First-principles data

- PtPd₂Ge (space group P4/mmm): hybrid DFT (HSE06) calculated Eg^SOC 0.00 eV
- Ce8VS17 (space group C2/m): DFT (r2SCAN) on-site magnetic moment m_V 1.52 Bohr magnetons
- VOF₂ (space group P1): r2SCAN+U average electron effective mass 1.90 m_e
- NpAuFrTe₃ (space group Cmcm): r2SCAN+rVV10 hole effective mass along the a axis 0.49 m_e, mh* along c 2.6 m_e